Formula & Symmetry & System & Method & Remark & Result \\
\hline
Ru2AlSi & Fm-3m & +1% uniaxial strain along [110] & r²SCAN+rVV10 & - & density of electronic states g(E) within roughly 0.2 eV on either side of the Fermi level 0.393 states/eV per atom; average Fermi velocity 6.612 10⁵ m/s \\
Pb3Zn2S3Te2 & R3m & - & HSE03+SOC & doubtful: the cells may differ in a second way, such as a distortion that only some of them made, so their differences needn't come from the stated change & calculated smallest valence-to-conduction band gap at the same k-point 0.550 eV \\
RbHgBiCl6 & P312 & - & DFT (LDA) & - & calculated E_gap 2.93 eV \\
K2AuH5 & I4mm & - & DFT-PBEsol & - & lowest optical phonon frequency at Γ (imaginary shown as negative) 86.33 1/cm; ε∞ (isotropic average) 3.457; zero-frequency electronic refractive index (directional average) 1.859 \\
LaAuSi & P6_3/mmc & - & WC & - & ΔHf -0.85 eV per atom \\
Nb2W3Al & R-3m & on the lattice of Nb2V3Al & HSE12s & - & density of electronic states g(E) within roughly 0.2 eV on either side of the Fermi level 0.324 states/eV per atom \\
VNb4N5 & P-6m2 & - & DFT-HSE06 & - & atomic volume 10.2 A^3/atom \\
IrSiTe & P2_1/c & - & AM05 & - & atomic volume 19.0 A^3/atom \\
MgAl2Se4 & I-42m & - & DFT-PBEsol & - & lowest optical phonon frequency at Γ (imaginary shown as negative) 85.38 1/cm; ε∞ (isotropic average) 5.754; zero-frequency electronic refractive index (directional average) 2.399; optical anisotropy Δn (ne − no) -0.086 \\
K4Pt2Se3S & C2 & - & DFT-r2SCAN & - & me* 0.60 m_0 \\
NaLuPo2 & R-3m & +0.8% uniaxial strain along [11-20] & vdW-DF-C09 & - & atomic volume 32.1 A^3/atom \\
NaHf2N3 & P-3m1 & - & DFT-PBEsol & - & static dielectric constant κ 32.7 \\